CrHfAs2 (P-3m1), -2% biaxial strain in the (0001) plane / r2SCAN meta-GGA / atomic volume: 18 Å^3/atom
LaScPtSi2 (#119) / GGA-PBEsol / atomic volume: 19 Å^3/atom